With rev-vdW-DF2, we obtain for the reaction Co(iPr-dad)2* → Co(iPr-dad)* + iPr-dad* on Co/Si-terminated CoSi(100) precovered with 3.8 I per nm² (1.56 nm² cell, iPr-dad: 1,4-diisopropyl-1,4-diazabutadiene) (remark: the barrier may be too high, as the path starts above the reactants' lowest state; the search may have missed a lower arrangement of the layer; a lower path may have been missed; DFT didn't follow the whole path) a cobalt-carbon distance in the activated complex (bond being broken) of 2.88 Å, a modulus of the imaginary harmonic frequency of the transition structure on a rigid slab of 55 1/cm, a net Bader charge on the adsorbate in the activated complex of -0.76 e and a ZPE correction to the forward barrier of -0.13 eV.